compound; symmetry; experiment; functional; result
rock-salt cobaltous oxide; Fm-3m, cubic; ordered moment 3.8 μB (rock salt, for Co); r2SCAN+rVV10; "maximum magnetic moment on an individual atom 2.50 Bohr magnetons; spontaneous magnetization 0.00 T"
Al4TiO8; C2/m, monoclinic; -; HSE; "calculated minimum direct band gap 4.28 eV; volumetric mass density 3.58 g/cm^3; signed distance to the hull of all other phases (positive above) 17 meV per atom"
CuCrO4 (cupric chromate); Cmcm, orthorhombic; -; r2SCAN+U; net magnetization 0.00 μ_B/atom
CaCu5-type LaCu5; -; Debye temperature 258.9 K (Haucke compound, polycrystal, calorimetric, low-temperature calorimetry); r2SCAN, from the elastic constants; "longitudinal sound velocity vl (polycrystalline average) 4.28 km s⁻¹; transverse elastic wave velocity vt of the polycrystalline material 1.95 km s⁻¹; Debye temperature (TD) derived from the elastic tensor 262 K"
Ba2Mn2As2O; C2/m, monoclinic; -; r²SCAN; "volumetric mass density 5.65 g/cm^3; signed distance to the hull of all other phases (positive above) -21 meV per atom; cohesive energy 4.25 eV per atom"
Co4Ni3Pt; R-3m, rhombohedral; -; r²SCAN; "volumetric mass density 11.10 g/cm^3; cohesive energy 4.83 eV per atom; DOS at EF 0.858 per eV per atom"
CsFeBr2F; I4/mmm, tetragonal; -; r²SCAN; volume per atom 39.4 Å³/atom
ZnPt(CN)2; C2/c; -; r²SCAN; net magnetization 0.00 μ_B/atom